First-principles data

Within HSE, an O atom (bonded to 3 Hf at 2.05 to 2.14 Å; 3.0 Å from the defect's centre; 1.5 Å into the amorphous HfO2 from the interface at the N face (000-1) of GaN) at an N dangling bond (backed by three Ga) (charge -1; 1.1 Å into the GaN from the interface at the N face (000-1) of GaN) in a stack of HfO<sub>2</sub> on (0001)-oriented GaN (remark: one small model of the interface) is found to have an IAO-derived net atomic charge q(O) in the ground state of -0.77 e.
An O atom (bonded to 1 H at 0.98 Å, 1 Si at 1.66 Å and 1 Hf at 2.35 Å; bonded to the added H; 0.7 Å into the amorphous SiO2 from the interface) at interstitial H (charge +1; 0.9 Å into the amorphous SiO2 from the interface) in a stack of amorphous HfO<sub>2</sub> film on amorphous SiO<sub>2</sub> was studied in HSE (remark: one small model of the interface), where its IAO-derived net atomic charge q(O) in the ground state equals -0.81 e.
An O atom (bonded to 2 Al at 1.73 to 1.76 Å with an angle of 115°; 3.3 Å from the defect's centre; 4.7 Å into the amorphous Al2O3 from the other interface) at an O vacancy (charge 0; 5.2 Å into the amorphous Al2O3 from the interface) in a stack of amorphous ZrO<sub>2</sub> film on amorphous Al<sub>2</sub>O<sub>3</sub> was studied in HSE (remark: one small model of the interface), where its IAO-derived net atomic charge q(O) in the ground state equals -0.92 e.
Within HSE, an O atom (bonded to 3 Hf at 2.05 to 2.14 Å; 5.1 Å from the defect's centre; 5.8 Å into the amorphous HfO2 from the other interface) at an O vacancy (charge 0; 5.1 Å into the amorphous HfO2 from the interface) in a stack of amorphous HfO2 on amorphous Al2O3 (remark: one small model of the interface) is found to have an IAO-derived net atomic charge q(O) in the ground state of -0.79 e.
Within HSE, an O atom (bonded to 4 Hf at 2.11 to 2.66 Å; 2.2 Å from the defect's centre; 1.7 Å into the amorphous HfO2 from the SiO2/HfO2 interface nearest the channel's upper face) at an O vacancy (charge +2; 3.5 Å into the amorphous HfO2 from the SiO2/HfO2 interface nearest the channel's upper face) in a stack of HfO<sub>2</sub> on SiO<sub>2</sub>/Si(110) (remark: one small model of the interface; includes a wider rearrangement of the stack; atoms move off their sites; the defect has rebonded away from its first site) is found to have an IAO-derived net atomic charge q(O) in the ground state of -0.83 e.
Within HSE, an O atom (bonded to 2 Si at 1.65 to 1.66 Å with an angle of 142°; 3.0 Å from the defect's centre; 0.1 Å into the Si from the Si/SiO2 interface at the channel's upper face) at interstitial H (charge 0; spin moment 1 μB; 1.3 Å into the amorphous SiO2 from the Si/SiO2 interface at the channel's upper face) in a stack of ZrO<sub>2</sub> on SiO<sub>2</sub>/Si(001) (remark: one small model of the interface) is found to have an IAO-derived net atomic charge q(O) in the ground state of -0.89 e.
Within HSE, an O atom (bonded to 3 Al at 1.73 to 1.90 Å; 2.2 Å from the defect's centre; 2.4 Å into the amorphous Al2O3 from the interface) at an O vacancy (charge 0; 1.9 Å into the amorphous Al2O3 from the interface) in a stack of amorphous Al2O3 on bixbyite In2O3(001) (remark: one small model of the interface) is found to have an IAO-derived net atomic charge q(O) in the ground state of -0.89 e.
Within HSE, an O atom (bonded to 2 Si at 1.64 to 1.65 Å with an angle of 133°; 1.5 Å from the defect's centre; 0.9 Å into the amorphous SiO2 from the interface at the Si face (0001) of 4H-SiC) at an O vacancy with added H (charge -1; 1.6 Å into the amorphous SiO2 from the interface at the Si face (0001) of 4H-SiC) in a stack of nitrided SiO2 on the polar faces of 4H-SiC (remark: one small model of the interface; a lower structure may be missing) is found to have an IAO-derived net atomic charge q(O) in the ground state of -0.89 e.
Within HSE, an O atom (bonded to 3 Al at 1.77 to 2.01 Å; 4.1 Å from the defect's centre; 4.1 Å into the amorphous Al2O3 from the other interface) at an O vacancy (charge +2; 5.2 Å into the amorphous Al2O3 from the interface) in a stack of amorphous Al2O3 on amorphous InGa3Zn2O8 (remark: one small model of the interface) is found to have an IAO-derived net atomic charge q(O) in the ground state of -0.88 e.
Within HSE, an O atom (bonded to 1 H at 0.96 Å, 1 Zn at 2.04 Å, 1 Hf at 2.16 Å and 1 In at 2.28 Å; bonded to the added H; 1.2 Å into the amorphous In3GaZn2O8 from the interface) at an O vacancy with added NH (charge +2; 0.4 Å into the amorphous In3GaZn2O8 from the interface) in a stack of amorphous HfO<sub>2</sub> film on amorphous In<sub>3</sub>GaZn<sub>2</sub>O<sub>8</sub> (remark: one small model of the interface; includes a wider rearrangement of the stack; the passivant doesn't stay bonded at the defect; a lower structure may be missing) is found to have an IAO-derived net atomic charge q(O) in the ground state of -0.85 e.
Within HSE, an O atom (bonded to 3 Al at 1.73 to 2.03 Å; 3.3 Å from the defect's centre; 2.5 Å into the amorphous Al2O3 from the interface) at a Si dangling bond (backed by two Si and one O) (charge -1; 0.6 Å into the Si from the interface) in a stack of Al2O3 on Si(001) (remark: one small model of the interface) is found to have an IAO-derived net atomic charge q(O) in the ground state of -0.91 e.
Within HSE, an O atom (bonded to 1 N at 1.31 Å and 2 In at 2.26 to 2.34 Å; bonded to the added N; 1.7 Å into the amorphous In2O3 from the interface) at an O vacancy with 2 N in place of 2 O beside it (charge +5; spin moment 1 μB; 0.7 Å into the amorphous In2O3 from the interface) in a stack of amorphous HfO<sub>2</sub> film on amorphous In<sub>2</sub>O<sub>3</sub> (remark: one small model of the interface; includes a wider rearrangement of the stack; an unsure alignment; atoms move off their sites; the defect has rebonded away from its first site) is found to have an IAO-derived net atomic charge q(O) in the ground state of -0.43 e.
An O atom (bonded to 1 H at 1.00 Å, 2 In at 2.18 to 2.30 Å and 1 Al at 2.23 Å; bonded to the added H and Al; 6.7 Å into the amorphous In3GaZn2O8 from the interface) at Al on In's site with added H (charge +1; 6.9 Å into the amorphous In3GaZn2O8 from the interface) in a stack of amorphous Al2O3 on amorphous In3GaZn2O8 was studied in HSE (remark: one small model of the interface), where its IAO-derived net atomic charge q(O) in the ground state equals -0.74 e.
An O atom (bonded to 3 Al at 1.75 to 1.92 Å; 2.6 Å from the defect's centre; 2.8 Å into the amorphous Al2O3 from the interface at the Ga face (0001) of GaN) at an O vacancy with added 2 F (charge 0; 0.7 Å into the amorphous Al2O3 from the interface at the Ga face (0001) of GaN) in a stack of Al<sub>2</sub>O<sub>3</sub> on (0001)-oriented GaN was studied in HSE (remark: one small model of the interface; the glass has partly ordered), where its IAO-derived net atomic charge q(O) in the ground state equals -0.89 e.
An O atom (bonded to 2 Si at 1.60 Å with an angle of 157°; 3.0 Å into the amorphous SiO2 from the SiO2/HfO2 interface nearest the channel's upper face) in a stack of HfO<sub>2</sub>/SiO<sub>2</sub>/Si<sub>0.5</sub>Ge<sub>0.5</sub>(001) (channel strained to Si) was studied in HSE (remark: one small model of the interface; the alloy is an ordered stand-in), where its IAO-derived net atomic charge q(O) in the ground state equals -0.92 e.
An O atom (bonded to 4 Hf at 2.09 to 2.39 Å; 4.6 Å from the defect's centre; 5.1 Å into the amorphous HfO2 from the other interface) at an O vacancy (charge +2; 4.2 Å into the amorphous HfO2 from the interface) in a stack of a-HfO<sub>2</sub> on monolayer MoS<sub>2</sub> was studied in HSE06 on HSE06+D3(BJ) geometries (remark: one small model of the interface), where its IAO-derived net atomic charge q(O) in the ground state equals -0.80 e.